Simulation summary

Task: estimate the r²SCAN+rVV10 result for a substrate-free ZrO₂ film 6 cation layers thick, cut parallel to the (101) plane of the tetragonal P42/nmc crystal (indexed to lattice parameters 3.6, 3.6 and 5.2 Å, clean slab, each 45 Å² surface cell containing 1 O vacancy and 1 Mg on outermost-layer Zr sites) (remark: not checked against measurements).
Answer: solution energy (taking up rock-salt MgO and giving off monoclinic ZrO2) 0.303 eV per Mg and change on doping in the vacuum-level step (face near the dopants minus far face) -0.22 eV

Q: What does LDA on r²SCAN+rVV10 geometries give for a free-standing (101) film of 6 cation layers cut from anatase (I41/amd) TiO2 (2×1 cell, bare, doped with 1 Mg for Ti and 1 O vacancy per 39 Å² cell, dopants in the middle layers) (remark: not checked against measurements)?
A: The solution energy (taking up rock-salt MgO and giving off rutile TiO2) is 1.626 eV per Mg and the magnitude of the change on doping in the vacuum-level step is 0.03 eV.

Q: What does r²SCAN+rVV10 give for a Pca2_1 Hf₀.₅Zr₀.₅O₂ (001) slab in vacuum (6 cation layers) (polar along c, Hf and Zr alternating plane by plane, 1×2 supercell, 2 OH⁻ added to the positive end and 2 H⁺ added to the negative end of the polarization, 1 Mg replacing Hf and 1 missing O per 53 Å² cell, dopants placed in the middle layers) (remark: not checked against measurements; the doped film is only metastable; includes a rearrangement of a face)?
A: The solution energy (taking up rock-salt MgO and giving off monoclinic HfO2) is 1.046 eV per Mg.

Task: estimate the r²SCAN on r²SCAN+rVV10 geometries result for a free-standing (0001) film of 7 cation layers cut from wurtzite (P63mc) ZnO (2×2 cell, with 2 × (OH⁻ added on the positive face and H⁺ added on the negative face), doped with 1 Mg for Zn per 36 Å² cell, dopants in the middle layers) (remark: not checked against measurements).
Answer: solution energy (taking up rock-salt MgO and giving off wurtzite ZnO) 0.195 eV per Mg